Calculated properties

a-La0.6Ta0.4O1.9 gate dielectric on 4H-SiC | r2SCAN with hybrid band edges (remark: a learned potential made the glass; this method failed a lab check: barrier for electrons) | electron barrier 0.373 eV